PBEsol run on GaZr4C (P4/mcc) finished: near-Fermi-level density of states (DOS, window half-width ≈ 0.4 eV) = 0.905 states/eV per atom
HISS run on SnIn6 (R-3), Cd-on-Sn substitution (Cd_Sn), 1 in 5 finished: near-Fermi-level density of states (DOS, window half-width ≈ 0.4 eV) = 0.451 states/eV per atom
HSE06 run on Al2GeO5 (Cmcm) finished: formation energy = -2.62 eV atom⁻¹
HSE06 run on HgCd2Te3(010) (Cc), 13.8 Å film finished: calculated smallest direct gap = 1.567 eV
r2SCAN run on Al2PtSrSi(100) (I4mm), 10.5 Å film finished: work function Φ = 3.89 eV
PBEsol run on HgAg2I4 (P-42m), Au-on-Hg substitution (Au_Hg), 1 in 4 finished: substitutional energy = 1.25 eV
r²SCAN+D3(BJ) run on InTe (C2/m), Sn-on-In substitution (Sn_In) (site 2 of 3), 1 in 18 finished: lattice parameter a = 18.43 Å, lattice parameter b = 4.331 Å, lattice parameter c = 11.03 Å, mean dopant–neighbour distance over the 4 closest atoms = 2.920 Å, volume change per atom = -0.431 %
r2SCAN run on Au2SnSb2 (R-3m), (10-11) surface, 10.6 Å film finished: work function Φ = 4.67 eV
PBEsol run on TiHf2Se2Te4, 2D slab finished: work function Φ = 4.96 eV
PBEsol run on Co2Si (Pnma), Fe-on-Si substitution (Fe_Si), 12.5% Fe finished: lattice parameter a = 4.796 Å, lattice parameter b = 3.687 Å, lattice parameter c = 6.985 Å, mean dopant–neighbour distance over the 10 closest atoms = 2.396 Å, volume change per atom = 0.417 %
HSE12 run on GeGaSbSe (P3m1), 2D slab, 2 layers finished: calculated bandgap = 1.38 eV
SevenNet-l3i5 (machine-learned potential) run on Ni2Co2CeLa3N2 (Fmmm) finished: bulk modulus = 89 GPa
HSE06 run on RhNaK2F6 (Fm-3m) finished: lattice parameter a = 8.404 Å, volumetric mass density = 3.559 g cm⁻³, ⟨dNN⟩ = 2.197 Å, separation of the closest pair of atoms = 1.970 Å; vs experimental value: a = 8.362 Å (elpasolite, powder), density 3.57 g/cm³ (elpasolite, powder)
HSE03 run on NbZr5B5 (C2/m) finished: volume per atom = 15.2 A^3/atom
PBEsol run on PtCs4O4(010) (C2/m), 6.6 Å film (remark: doubtful: the gap is so narrow that the bands may be crossed or inverted) finished: calculated bandgap = 0.04 eV
HSE06 run on Ga2Cu3Y (Cmmm) finished: near-Fermi-level density of states (DOS, window half-width ≈ 0.4 eV) = 0.300 states/eV per atom